## SrFe2OSe2 in Pmmn, Na substituting for Sr, 1 in 4
hybrid DFT (HSE06) results
remark: not the ground state
calculated maximum bandgap in the neighbourhood of the Fermi energy: 0.211 eV
calculated HOMO-LUMO energy gap ΔEHL: 0.000 eV
cell spin magnetic moment: 33 Bohr magnetons
highest spin magnetic moment among all atomic sites: 3.632 Bohr magnetons

## Sn7Y3 in No. 65, (100)-oriented surface, 4.4 Å thick layer
r²SCAN+rVV10 results
remark: doubtful
electronic density of states near the Fermi level (within about 0.2 eV): 0.342 states/eV per atom

## BeCd4SSe4 in No. 82
DFT (r2SCAN) results
volume per atom: 25 Å3/atom

## AgAlCu2 in No. 99, neutral Ag_Cu center (8-fold site), 32-atom cell, μi = μi(pure element)
r²SCAN+SOC results
formation energy: 0.6 eV

## Al3Ni7 in No. 12, (010)-oriented surface, 7.3 Å thick layer
optPBE-vdW results
work function Φ: 4.8 eV

## F8Fe2Hf in No. 121
HISS results
highest spin magnetic moment among all atomic sites: 3.617 Bohr magnetons

## FeHfIrTi in No. 216, neutral Hf_Ir center, 32-site supercell
DFT (PBEsol) results
electronic density of states near the Fermi level (within about 0.4 eV): 0.728 states/eV per atom
spin polarisation in the vicinity of the Fermi level: 25.61 %
cell spin magnetic moment: 5.101 Bohr magnetons
highest spin magnetic moment among all atomic sites: 1.224 Bohr magnetons

## Al2O3S3Si2 in No. 1
DFT (r2SCAN) results
remark: doubtful: the cell and its end members may not have kept one structure
excess enthalpy over a mechanical mixture of P-31m AlSiO3 and P-31m AlSiS3: 119.5 meV/atom

## Bi2S2Te in R3m, sheet, 1 layer
mTASK results
remark: doubtful
VBM depth below vacuum: 6.5 eV

## I2RbTl in No. 166, (10-10)-oriented surface, 4.3 Å thick layer
optB88-vdW results
remark: doubtful: it includes the strain energy of another functional's geometry
γ_surf: 0.3 J/m2

## AlSbTi4 in No. 12, (110)-oriented surface, 10.2 Å thick layer
DFT (PBEsol) results
γ_surf: 2.1 J/m2

## BCo2Fe, film, in (010) orientation,, about 10 Å thick, with manganese in place of the outermost cobalt
hybrid DFT (HSE06) results
electronic density of states near the Fermi level (within about 0.2 eV): 0.256 states/eV per atom
spin polarisation in the vicinity of the Fermi level: -14.74 %
highest spin magnetic moment among all atomic sites: 3.849 Bohr magnetons

## Mg2O8Si3 in No. 12, (110)-oriented surface, 9.4 Å thick layer
HISS results
VBM depth below vacuum: 9.2 eV

## AgBaNaSe4Sn in No. 82
hybrid DFT (HSE06) results
volume per atom: 29 Å3/atom

## HfO2 in No. 31, (100)-oriented surface, 8.5 Å thick layer
HSE12 results
remark: doubtful: it includes the strain energy of another functional's geometry
γ_surf: 2.0 J/m2

## Ga4NiSc in No. 11, Pb_Ga center (2-fold site), site fraction 1/16
DFT (PBEsol) results
electronic density of states near the Fermi level (within about 0.4 eV): 0.324 states/eV per atom